Computed values

An In atom (bonded to 6 O at 2.11 to 2.24 Å) in non-crystalline In₂O₃ (undefected host, quenched structure no. 3) was studied in HSE06 on r2SCAN geometries (remark: such values missed their lab check, which had only other elements; a learned potential made the glass), where its ¹¹⁵In NQCC (C_Q) equals 110 MHz.

An In atom (bonded to 5 O at 2.08 to 2.27 Å) in non-crystalline InGaZnO₄ (undefected host, quenched structure no. 3) was studied in HSE06 on r2SCAN geometries (remark: such values missed their lab check, which had only other elements; a learned potential made the glass), where its ¹¹⁵In NQCC (C_Q) equals -173 MHz.

An In atom (bonded to 5 O; 3.73 Å from the defect) at interstitial H (charge -1; as a hydroxyl; nearest metals Zn at 2.5 Å, Zn at 2.6 Å, Ga at 2.7 Å, In at 2.8 Å and Ga at 3.0 Å) in amorphous In-Ga-Zn oxide (In:Ga:Zn = 2:1:1) was studied in LAK on r2SCAN geometries (remark: such values missed their lab check, which had only other elements; a learned potential made the glass; the structure isn't a minimum in HSE06; metals trap two of the electrons, and in HSE06 such forms are almost never as stable as charge +1; includes a lasting rearrangement of the glass), where its ¹¹⁵In NQCC (C_Q) equals -244 MHz.

Within LAK on r2SCAN geometries, an In atom (bonded to 6 O at 2.10 to 2.37 Å) in non-crystalline In–Ga–Zn oxide with [In]:[Ga]:[Zn] = 5:1:6 (undefected host, quenched structure no. 1) (remark: such values missed their lab check, which had only other elements; a learned potential made the glass) is found to have a ¹¹⁵In NQCC (C_Q) of -151 MHz.